ZnSc2YO [P4/mmm, no. 123] by r2SCAN → nearest neighbours (Sc–O) 2.20 Å, nearest neighbours (Y–O) 2.32 Å, nearest neighbours (Y–Zn) 3.11 Å
La2CuZnAl6 [P4mm] by r2SCAN → resistivity times mean free path along worst axis 57.0 ×10⁻¹⁶ Ω m²
ZnTl2RbBr5 [I4/mcm, no. 140] by r²SCAN shifted to the HSE06 gap with spin–orbit coupling → onset of direct absorption at 1 per μm 3.59 eV, calculated onset above band gap 0.10 eV, onset of direct absorption at 10 per μm 3.96 eV, direct absorption at 589 nm 0.00 per μm, efficiency of an ideal solar cell 0.5 μm thick by direct absorption 1.0 %
Ga2Mg3Y [Immm, no. 71] by r2SCAN → field gradient Vzz (Y) 6.39 ×10²¹ V/m², field gradient's asymmetry (Y) 0.21
Sr2SeCl2 [R-3m, no. 166] by r²SCAN+rVV10 → electron density of states mass 1.6 m_e, effective density of conduction states at 300 K 5.3e+19 per cm³, distance to the next conduction band 1.70 eV, hole mass 2.0 m_e, hole density of states mass 4.4 m_e, effective density of valence states at 300 K 2.3e+20 per cm³
Fe19Si12O48 [P-1, no. 2] by r²SCAN+U → volume 11.0 Å³/atom
Np3LiRb2O12 [R-3m, no. 166] by r²SCAN shifted to the HSE06 gap → refractive index at 589 nm (across c) 2.26, refractive index at 589 nm (along c) 2.03
Zn3Ni2Si [Fd-3m, no. 227] by r2SCAN → calculated band gap 0.00 eV
ZnRhRuGe [F-43m, no. 216] by r2SCAN → plasma frequency 6.16 eV, rms Fermi velocity 8.27 ×10⁵ m/s, resistivity times mean free path 11.0 ×10⁻¹⁶ Ω m²
Os2SrBa3O9 [P-3m1, no. 164] by r2SCAN → electron mass (in the ab plane) 1.5 m_e, electron mass (along c) 2.1 m_e
Nb2CrTe2Se4 [P1, no. 1] by r²SCAN+rVV10 → largest spin moment within a sphere 2.81 μB
Eu2IBr3 [P63mc] by r²SCAN+rVV10 → volume 37.1 Å³/atom
AgRh2Mg8 [C2/m, no. 12] by r2SCAN → mean Bader basin volume (Mg) 7.5 Å³, mean Bader basin volume (Rh) 48.0 Å³, mean Bader basin volume (Ag) 44.9 Å³
CaEuRh2In4 [Amm2] by r2SCAN → formation energy -0.64 eV/atom
CaPdIrO6 [P-31c] by r²SCAN shifted to the HSE06 gap → calculated onset above band gap 0.10 eV, onset of direct absorption at 10 per μm 2.16 eV, direct absorption at 589 nm 8.9 per μm, efficiency of an ideal solar cell 0.5 μm thick by direct absorption 21.1 %
Co2CaAsN [Cmcm, no. 63] by r2SCAN → log moment slope with log volume 2.26, hydrostatic bulk modulus 111 GPa